DFT results

r²SCAN+rVV10 run on amorphous SiO2 with 4.1 OH/nm², reaction OH* + Si(nBu)(OH)3 → C4H11O3Si* + H2O (Si(nBu)(OH)3 = butyltrihydroxysilane), in-plane cell area 1.45 nm² (remark: this method missed its lab check on barriers; one patch of a glass that a learned potential made; the adsorbed and transition states count from slightly different forms of the surface; the reference surface relaxed to a lower form; the slab has a lower form) finished: activation barrier relative to the adsorbed state = 1.33 eV
PBE0-D3(BJ)//ωB97X-D3(BJ) run on intermediate in the gas-phase ligand-exchange reaction CuCl + BH3 → CuH + BH2Cl, singlet, with both the reactant and the product bonds (remark: not checked against measurements) finished: H_rel (298 K, separated reactants as zero) = -110.2 kJ mol⁻¹
HSE06 hybrid DFT run on β-Si3N4 (space group P63/m), Zr on Si's site, charge -1, spin 1/2, about Cs symmetry finished: summed spin population Σρ(N) = 0.27 electrons, summed spin population Σρ(Si) = 0.24 electrons, summed spin population Σρ(Zr) = 0.49 electrons
ωB97M-V/C-PCM//B3LYP-D4 with no outer waters and a literature proton hydration energy run on the aqueous half-reaction [Ru(HO2)(H2O)5]³⁺ + e⁻ ⇌ [Ru(HO2)(H2O)5]²⁺, ligand, in any protonation state: peroxide (remark: the same calculation in ωB97M-V/SMD missed its lab check; a structure keeps a stray imaginary mode; a ligand is largely a radical, so the oxidation state is only formal) finished: standard reduction potential E° versus the standard hydrogen electrode = 2.81 V
scalar-relativistic MP2 run on isolated neutral He–O atom pair, pair energy minus the sum of the isolated-atom energies, lowest state found (remark: not checked against measurements) finished: energy relative to the separated atoms at R = 2 Å = 0.137 eV, energy relative to the separated atoms at R = 2.2 Å = 0.053 eV, energy relative to the separated atoms at R = 2.4 Å = 0.019 eV
HSE06 on r²SCAN geometries run on amorphous gallium zinc oxide with an atomic Ga:Zn ratio of 5:1, O atom (bonded to 4 Ga; to 3 Ga without the defect; 2.63 Å from the defect) at an O vacancy holding one H (charge +1; as H on metal; the missing O was bonded to 3 Ga; nearest metals Ga at 1.7 Å, Ga at 1.8 Å, Ga at 2.2 Å, Ga at 3.5 Å and Ga at 3.5 Å) (remark: such values missed their lab check; a learned potential made the glass) finished: ¹⁷O quadrupolar coupling constant C_Q = 3.06 MHz
r2SCAN meta-GGA run on amorphous indium gallium oxide with an atomic In:Ga ratio of 1:1, Ga atom (bonded to 4 O; 2.29 Å from the defect) at an O vacancy (charge +2; the missing O was bonded to 1 In and 2 Ga; nearest metals In at 2.1 Å, Ga at 2.2 Å, Ga at 2.3 Å, Ga at 2.7 Å and Ga at 3.2 Å) (remark: such values missed their lab check; a learned potential made the glass; includes a lasting rearrangement of the glass) finished: C_Q (e²qQ/h) of ⁷¹Ga = 13.8 MHz, electric-field-gradient (EFG) asymmetry η = 0.42
rev-vdW-DF2//r²SCAN+rVV10 run on Si0.5Ge0.5(100), with OH on each dimer's Si and H on its Ge, on alternate sides of the row, reaction O-H* + SiMe3(NMe2) → O-SiMe3* + HNMe2 (SiMe3(NMe2) = (dimethylamino)trimethylsilane), in-plane cell area 1.22 nm² (remark: r2SCAN+rVV10 missed its lab check on barriers; one random arrangement of the alloy) finished: activation barrier relative to the adsorbed state = 0.48 eV, apparent barrier (transition state vs. separated reactants) = -0.35 eV